DFT-PBEsol run on InAlS₃ (space group R32) finished: atomic volume = 19 Å^3/atom
SCAN+rVV10 run on YGaH6 (space group R-3m), -1% biaxial strain in the (0001) plane finished: atomic volume = 8 Å^3/atom